Ta-substituted 2H-MoTe2 (P63/mmc, 12.5% of the Mo sublattice, 1.6×10²¹ dopants/cm³), layered bulk, neutral dopants in a periodic supercell, undoped r2SCAN+rVV10 lattice parameters, without SOC; LAK on r²SCAN+rVV10 geometries (remark: not checked against measurements); magnetic moment per dopant atom 0.29 μ_B; μ(Ta) 0.02 μ_B; local magnetic moment on the neighbors of Ta 0.00 μ_B
crystalline silicon (Fd-3m) with 2.3×10²⁰ cm⁻³ of tellurium impurities occupying 0.463% of the lattice sites, neutral dopants in a periodic supercell, lattice constants fixed at the undoped r2SCAN values, -43m site symmetry; r²SCAN (remark: not checked against measurements; the moment in the relaxation may come from a coarse k-mesh); magnetic moment per dopant atom 0.10 μ_B
Br-substituted 2H-MoS2 (P63/mmc, 6.25% of the S sublattice, 2.3×10²¹ dopants/cm³), layered bulk, neutral dopants in a periodic supercell, undoped r2SCAN+rVV10 lattice parameters, without SOC; LAK on r²SCAN+rVV10 geometries (remark: not checked against measurements; its carriers are neither clearly free nor bound); magnetic moment per dopant atom 0.90 μ_B; μ(Br) 0.05 μ_B; local magnetic moment on the neighbors of Br 0.96 μ_B
F-43m InP with [C_In] = 1.2×10²¹ cm⁻³ (6.25% of In sites), periodic array of neutral dopants, at the undoped r2SCAN+rVV10 lattice, site symmetry 3m, no spin-orbit coupling; TASK on r²SCAN geometries (remark: not checked against measurements; another form is close in energy, and other methods may prefer it); magnetic moment per dopant atom 1 μ_B; μ(C) 0.36 μ_B; local magnetic moment on the neighbors of C 0.00 μ_B
N-doped 3C-SiC (F-43m, 4.5×10²⁰ cm⁻³, 0.926% of Si sites substituted), non-SOC calculation, ordered array of charge-neutral dopants, undoped r2SCAN cell parameters, dopant point group 3m; TASK on r²SCAN geometries (remark: not checked against measurements); magnetic moment per dopant atom 1 μ_B; μ(N) 0.23 μ_B; local magnetic moment on the neighbors of N 0.29 μ_B
crystalline silicon (Fd-3m) with 3.9×10²⁰ cm⁻³ of nitrogen impurities occupying 0.781% of the lattice sites, non-SOC calculation, ordered array of charge-neutral dopants, undoped r2SCAN cell parameters, dopant point group 3m; r²SCAN (remark: not checked against measurements; another form is close in energy, and other methods may prefer it); magnetic moment per dopant atom 1 μ_B; μ(N) 0.06 μ_B; local magnetic moment on the neighbors of N 0.23 μ_B
InGaZnO4 (R3m) with Ti on 25% of the In sites (3.1×10²¹ cm⁻³), crystal with Ga and Zn in separate layers, periodic array of neutral dopants, at the undoped r2SCAN lattice, no spin-orbit coupling; LAK on r²SCAN geometries (remark: not checked against measurements; dopant states pin the Fermi level, so the carrier count is an estimate); magnetic moment per dopant atom 0.84 μ_B; μ(Ti) 0.75 μ_B; local magnetic moment on the neighbors of Ti -0.03 μ_B
Al-doped 4H-SiC (P6₃mc, 3.0×10²¹ cm⁻³, 6.25% of C sites substituted), uncharged dopants in a regular array, each on a hexagonal site next to 4 silicon atoms, r2SCAN lattice as before doping, 3m symmetry at the dopant, SOC ignored; r²SCAN (remark: not checked against measurements; another form is close in energy, and other methods may prefer it); magnetic moment per dopant atom 0.15 μ_B; μ(Al) 0.03 μ_B; local magnetic moment on the neighbors of Al 0.04 μ_B